Simulation summary

elemental sulfur (S) (P3121)
functional: PBE
remark: doubtful: it relaxed to a cell whose proportions differ from the given one's by over 8%; without LO-TO splitting
top optical phonon: 486 cm⁻¹
experiment: S (orthorhombic (rhombic), Fddd): highest zone-centre phonon = 473 cm⁻¹ (polycrystal, 300 K, Raman-active Ag internal mode, Raman scattering)